Simulation summary

HfBr4 on the bare Ta-terminated θ-TaN(0001) surface, coverage 1.12 × 10¹⁴ cm⁻², molecular state by r²SCAN+rVV10 (remark: partly dissociated, with a bond stretched by over 18%; the surface is metastable, as it has a lower form; at best metastable, as a reacted form is lower in r2SCAN+rVV10) -> d_min(Hf_ads-Ta_surf) 2.81 Å, d_min(Br_ads-Ta_surf) 2.70 Å, largest-magnitude change in Br-Hf bond length on adsorption (signed) 0.640 Å